First-principles data

According to r2SCAN+rVV10, PdPt3Sn4S4 in P-1 has a magnetization M of 0.0 μ_B/atom.
At the DFT (r2SCAN) level, Al3VO6 in Pna2_1 (remark: the magnetic order is undecided) shows a magnetization M of 0.2 μ_B/atom.
At the DFT (r2SCAN) level, HgMnTeO6 in P-31c shows a magnetization M of 0.0 μ_B/atom.
At the DFT (r2SCAN) level, YAgS2 in Pnma shows a magnetization M of 0.0 μ_B/atom.
At the DFT (r2SCAN) level, Na22Ge8Se7 in P-3 shows a magnetization M of 0.0 μ_B/atom.
At the DFT (LDA) level, GaTi36O18 in P3m1 shows a magnetization M of 0.0 μ_B/atom.
According to DFT (r2SCAN), MnGa14SnAs16 in I-42m has a magnetization M of 0.0 μ_B/atom.
At the DFT (r2SCAN) level, Ta8CuAu3 in Pmmm shows a magnetization M of 0.0 μ_B/atom.